Simulation summary

At the PBEsol level, the Sc-Ru-Pt compound Sc<sub>5</sub>Ru<sub>4</sub>Pt in P4/mmm shows a cell volume per atom of 16.1 A^3/atom. At the PBEsol level, a (110) slab of La<sub>5</sub>CS<sub>4</sub> (~13 Å slab cut parallel to {210} of the cubic parent structure, with Ce occupying the outermost La sites) shows an average nearest-neighbour interatomic distance of 2.702 Å, a geometric thickness (center to center of the outermost atoms) of 11.45 Å and a d<sub>NN</sub> between a substituted site and the rest of the film of 2.278 Å.